Computed values

With HSE06, we obtain for wurtzite Al$_{0.75}$Sc$_{0.25}$N in which Si replaces 2.08% of the cations and C replaces 2.08% of the anions (σ = 0, single SQS configuration, Al$_{35}$Sc$_{12}$SiCN$_{47}$) a static permittivity perpendicular to c (at fixed strain) of 8.99 and a static permittivity along c (at fixed strain) of 12.13.